Calculations on RuPd2NiSi8 (Cm) with WC (remark: doubtful: it includes the strain energy of another functional's geometry) yield a formation energy of -0.34 eV/atom.
Calculations on In2H2Cl3F (Fmmm) with PBE yield a formation energy of -0.79 eV/atom.